{"formula": "monoclinic GaIn5As2Sb4", "sg": "Cm", "xc": "PET-MAD-S 1.6 (machine-learned potential)", "average volume per atom [A^3/atom]": 31.6}